Computed values

r²SCAN+rVV10 predicts that a free-standing (-111) slab of monoclinic (P21/c) ZrO$_2$ with 6 cation layers (2×1 cell, bare, 2 La on Zr sites and 1 O vacancy per 89 Å² cell, dopants in the outermost cation layer) (remark: this method missed its lab check) has a segregation energy relative to the film center (negative if favorable) of -1.705 eV per La.

r²SCAN+rVV10 predicts that a free-standing (0001) film of 7 cation layers cut from wurtzite (P63mc) AlN (2×2 cell, with 3 × (OH⁻ added on the positive face and H⁺ added on the negative face), doped with 1 La for Al per 33 Å² cell, dopants in the outermost cation layer at the polarization's negative face) (remark: this method missed its lab check; includes a lasting rearrangement of the host) has a segregation energy relative to the film center (negative if favorable) of -2.237 eV per La.

r²SCAN on r²SCAN+rVV10 geometries predicts that a free-standing (-111) slab of monoclinic (P21/c) HfO$_2$ with 6 cation layers (with 2 H2O taken up on each face, doped with 1 La for Hf and 1 interstitial H per 44 Å² cell, dopants in the second cation layer) (remark: the same calculation in r2SCAN+rVV10 missed its lab check) has a segregation energy relative to the film center (negative if favorable) of -0.046 eV per La.

one-shot HSE06 on r²SCAN+rVV10 orbitals and geometries gives a t-Hf$_{0.5}$Zr$_{0.5}$O$_2$ (101) slab in vacuum (P42/nmc, 6 cation layers) (indexed on a 3.6 × 3.6 × 5.2 Å cell, Hf and Zr in alternate planes, with 2 H2O taken up on each face, doped with 1 La for Hf and 1 interstitial H per 45 Å² cell, dopants in the second cation layer at the face with the higher vacuum level before doping) (remark: the same calculation in r2SCAN+rVV10 missed its lab check) a segregation energy relative to the film center (negative if favorable) of -0.432 eV per La.